When the gas-phase protolysis Ta(CH3)3Cl2 + CH3C(O)OH → Ta(CH3C(O)O)(CH3)2Cl2 + CH4 is calculated with transition-state theory with Eckart tunneling on PBE0-D3(BJ)//ωB97X-D3(BJ) (remark: the same calculation in ωB97M-V missed its lab check on rates), the log10 k at 100 °C (high-pressure limit, k in cm³ molecule⁻¹ s⁻¹) is -16.4, the log10 k at 200 °C (high-pressure limit, k in cm³ molecule⁻¹ s⁻¹) is -16.3, the log10 k at 300 °C (high-pressure limit, k in cm³ molecule⁻¹ s⁻¹) is -16.2 and the log10 k at 400 °C (high-pressure limit, k in cm³ molecule⁻¹ s⁻¹) is -16.0.